DFT results

Crystal; Symmetry; System; Theory; Remark; Result
GeSi2N4; P21/m; (010) surface, 5.9 Å film; LDA; -; electron affinity 4.8 eV
monoclinic SnCdLa2O6(001) surface; P2_1/c, #14; slab thickness = 12.0 Å; PBE; -; ionization energy 5.2 eV
RhSi; P21/c; (010) surface, 9.2 Å film; PBE; -; density of states within about 0.4 eV of the Fermi level 0.338 states/eV per atom
monoclinic ordered ReNi2Ga0.5Al0.5; C2/m, #12; -; PET-OMat-S (machine-learned potential); -; "shear modulus (Hill average) 63.30 GPa; Young's modulus (Hill average) 172.5 GPa"
orthorhombic NbYSi4; Amm2, #38; neutral missing Y atom, 30 atoms per supercell; PBE; -; "mean outward shift of the defect site's first shell of neighbours -0.110 Å; largest shift of a host atom 0.219 Å"
monteponite (cadmium oxide); -; (001) surface, slab thickness = 20.9 Å; LDA; -; density of states within about 0.2 eV of the Fermi level 0.050 states/eV per atom
SnPbPCl; P2/m; -; PBE; doubtful; "shear modulus (Hill average) 19.91 GPa; Young's modulus (Hill average) 51.42 GPa; Poisson's ratio (Hill average) 0.291; longitudinal speed of sound in a polycrystal 3.388 km/s; transverse speed of sound in a polycrystal 1.839 km/s; elastic Debye temperature 202.0 K"
rhombohedral ordered In0.5Ga0.5S0.5Se0.5; R3m, #160; -; PBE+D3(BJ); without LO-TO splitting; top optical phonon 300 cm-1
alpha-silicon nitride; P31c, #159; neutral interstitial H, 28-atom cell, Si-rich growth conditions; PBE; doubtful: it includes the strain energy of another functional's geometry; defect formation energy 4.0 eV
trigonal Ti6Si6C11As; P3m1, #156; pair in the middle configuration; PBE; doubtful: it includes the strain energy of another functional's geometry; interaction energy of the pair (negative for attraction) -0.916 eV
trigonal InScYN3(11-20) surface; P3m1, #156; slab thickness = 8.3 Å; r²SCAN; -; electron affinity 2.5 eV
rock-salt lead selenide(110) surface; Fm-3m, #225; slab thickness = 11.0 Å; SCAN; doubtful: it includes the strain energy of another functional's geometry; surface energy 0.5 J/m2